Simulation summary

Compound & Space group & System & Theory & Result \\
\hline
tetragonal LiCeNS & P4/nmm, no. 129 & - & the Wannier-Mott model (on r²SCAN's masses and permittivity) & exciton binding energy in the hydrogenic Wannier model 0.128 eV; effective Bohr radius of the Mott-Wannier exciton 6.8 angstrom \\
hexagonal Zr$_3$O & P6$_3$22, no. 182 & wavelength: 633, thickness: 10 & r²SCAN, from the optical spectrum & free-carrier plasma energy 2.44 eV \\
tetragonal La$_2$AlO$_3$N & I4mm, no. 107 & - & DD-r²SCANH with spin-orbit coupling & calculated electronic band gap 2.66 eV \\
Cs2GeF6 & Fm-3m & - & DD-r²SCANH with spin-orbit coupling & offset of the lowest direct gap above the band gap computed with DD-r²SCANH 0.04 eV \\
Mg2CoMoO6 & R3 & - & r²SCAN+U & formation energy -2.25 eV atom⁻¹ \\
Li2PrBr3 & R3m & - & r²SCAN+rVV10 & formation energy -1.63 eV atom⁻¹ \\
monoclinic Sr$_5$Mg$_6$Hg$_4$P$_{10}$ & C2/m, no. 12 & - & r²SCAN & cell volume per atom 23.5 A^3/atom \\
trigonal SbAsTe$_3$ & P3m1, no. 156 & - & r²SCAN, averaged at 300 K & avg. m$_h$* 0.25 m₀ \\